InB3N4 in No. 8 by DFT-r2SCAN -> mean electron mass 0.39 electron masses
Ba2SrCl6 in No. 189 by vdW-DF3-opt2 -> mean electron mass 0.58 electron masses
Mo3S2Se4 in Cm by r2SCAN+D3(BJ) (remark: doubtful) -> mean electron mass 0.64 electron masses
C14H12O8S4 in No. 2, at 1.5 GPa by DFT (LDA) (remark: doubtful) -> mean electron mass 3.17 electron masses
HfZr2S3Se3 in No. 8, +0.8% biaxial strain in the (001) plane by r2SCAN+rVV10 (remark: doubtful) -> mean electron mass 0.66 electron masses
C2H6Zn in No. 14 by DFT (LDA) -> mean electron mass 1.04 electron masses
Ba3ZrSn2O9 in No. 123, at 3 GPa by DFT-PBEsol -> mean electron mass 0.27 electron masses
C26H10F2N4S2 in P-1 by HLE17 (remark: doubtful) -> mean electron mass 2.09 electron masses
BaScSiF in No. 129 by DFT (LDA) -> mean electron mass 2.25 electron masses
CsCl3 in No. 166 by DFT-PBEsol -> mean electron mass 1.85 electron masses
Rb3RhH6 in No. 225, at 3 GPa by DFT-PBEsol -> mean electron mass 0.54 electron masses
Pb2Hg2SSe3 in No. 156 by MVS -> mean electron mass 0.37 electron masses